Formula & Symmetry & Method & Result \\
\hline
AlAg$_{14}$Si & Amm2, #38 & DFT (r2SCAN) & electrons per atom (filled shells, Ag 4d) 9.9; band centre from the Fermi level (filled shells, Ag 4d) -4.91 eV; electrons per atom (filled shells, Al 3p) 2.6; band centre from the Fermi level (filled shells, Al 3p) -3.76 eV; electrons per atom (filled shells, Si 3p) 3.1; band centre from the Fermi level (filled shells, Si 3p) -3.63 eV \\
Y4CoBi & P21/c & DFT (r2SCAN) & electrons per atom (filled shells, Bi 6p) 3.8; band centre from the Fermi level (filled shells, Bi 6p) -2.90 eV \\
RhCaSr$_{2}$O$_{6}$ & Fm$\bar{3}$m, #225 & DFT (r2SCAN) & electrons per atom (filled shells, Rh 4d) 6.3; band centre from the valence band top (filled shells, Rh 4d) -5.12 eV; electrons per atom (filled shells, O 2p) 5.1; band centre from the valence band top (filled shells, O 2p) -2.08 eV \\
CsAl3(Se2O5)3(SeO3)2 & P-62c & DFT (r2SCAN) & electrons per atom (filled shells, O 2p) 4.8; band centre from the valence band top (filled shells, O 2p) -2.91 eV \\
C$_{5}$H$_{14}$AsF$_{3}$O$_{2}$P$_{2}$ & P$\bar{1}$, #2 & r2SCAN+rVV10 & electrons per atom (filled shells, As 4p) 1.4; band centre from the valence band top (filled shells, As 4p) -4.42 eV; electrons per atom (filled shells, P 3p) 1.7; band centre from the valence band top (filled shells, P 3p) -4.31 eV; electrons per atom (filled shells, O 2p) 5.0; band centre from the valence band top (filled shells, O 2p) -2.00 eV \\
PdTeBr$_{2}$ & P$\bar{1}$, #2 & r2SCAN+rVV10 & electrons per atom (filled shells, Br 4p) 5.3; band centre from the valence band top (filled shells, Br 4p) -2.55 eV \\
In$_{3}$RhSc$_{2}$YGe$_{2}$ & Amm2, #38 & DFT (r2SCAN) & electrons per atom (filled shells, In 5s) 1.0; band centre from the Fermi level (filled shells, In 5s) -6.75 eV; electrons per atom (filled shells, In 5p) 2.2; band centre from the Fermi level (filled shells, In 5p) -3.79 eV; electrons per atom (filled shells, Ge 4s) 1.3; band centre from the Fermi level (filled shells, Ge 4s) -9.28 eV \\
Ir$_{5}$NbTa$_{4}$ & P4/mmm, #123 & DFT (r2SCAN) & electrons per atom (filled shells, Ta 5d) 3.9; band centre from the Fermi level (filled shells, Ta 5d) -2.97 eV; electrons per atom (filled shells, Nb 4d) 4.2; band centre from the Fermi level (filled shells, Nb 4d) -2.66 eV; electrons per atom (filled shells, Ir 5d) 7.9; band centre from the Fermi level (filled shells, Ir 5d) -3.38 eV \\
Cu$_{3}$CaSi$_{2}$ & C2/m, #12 & DFT (r2SCAN) & electrons per atom (filled shells, Cu 3d) 9.7; band centre from the Fermi level (filled shells, Cu 3d) -3.56 eV; electrons per atom (filled shells, Si 3p) 3.6; band centre from the Fermi level (filled shells, Si 3p) -3.22 eV \\
Fe$_{3}$CaF$_{9}$ & P2$_{1}$/m, #11 & r2SCAN+U & electrons per atom (filled shells, Fe 3d) 5.9; band centre from the valence band top (filled shells, Fe 3d) -4.66 eV; electrons per atom (filled shells, F 2p) 5.7; band centre from the valence band top (filled shells, F 2p) -5.23 eV \\
Zr5Ga2Bi & I4/mcm & DFT (r2SCAN) & electrons per atom (filled shells, Zr 4d) 3.1; band centre from the Fermi level (filled shells, Zr 4d) -1.35 eV; electrons per atom (filled shells, Ga 4s) 1.1; band centre from the Fermi level (filled shells, Ga 4s) -6.39 eV; electrons per atom (filled shells, Ga 4p) 2.4; band centre from the Fermi level (filled shells, Ga 4p) -1.97 eV \\
Bi$_{2}$Ni$_{2}$Nd & P4/nmm, #129 & DFT (r2SCAN) & electrons per atom (filled shells, Bi 6p) 3.5; band centre from the Fermi level (filled shells, Bi 6p) -3.69 eV \\